Computed values

Task: estimate the RPBE at r2SCAN's lattice result for an aluminum dopant on a silicon site complexed with the hydrogen interstitial in 4H-silicon carbide (4H polytype, charge 0, Cs symmetry, local vibrational mode: the 2nd highest of 4, a bend or wag of H across its bond to C).
Answer: harmonic wavenumber 1381 cm-1

Task: estimate the GGA-PBEsol result for the band of the symmetric Ru-N stretch of NH bonded to N and two Ru (mixed with the skeletal bend at NH bonded to N and two Ru; skeletal bend at Ru bonded to N and 9 Ru; one mode per cell) at the reacting site after the step N2H4 → NHNH2* + H* (N2H4 dissociates at a bond to H) on bare Ru(0001) (1.0 nm² cell) (remark: such values missed their lab check in r2SCAN+rVV10; the product may have lower forms).
Answer: harmonic wavenumber 510 cm-1

Q: What does GGA-PBEsol give for the band of the O-H stretch of hydrogen-bonded OH bonded to Si (the 2nd highest in wavenumber of 3 such; one mode per cell) at the reacting site after the step O-H* + SiMe3(NMe2) → O-SiMe2(NMe2)* + CH4 on amorphous SiO2 with 4.1 OH per nm² (1.5 nm² cell) (remark: such values missed their lab check in r2SCAN+rVV10; one small patch, and a learned potential made the glass; the product may have lower forms)?
A: The harmonic wavenumber is 2952 cm-1.

Q: What does RPBE at r2SCAN's lattice give for antimony on a lattice site complexed with the carbon interstitial in diamond cubic silicon (No. 227) (charge -1, Cs symmetry, local vibrational mode: the 3rd highest of 3, mostly of atoms other than the defect's C)?
A: The harmonic wavenumber (64-site cell, one k-point) is 531 cm-1.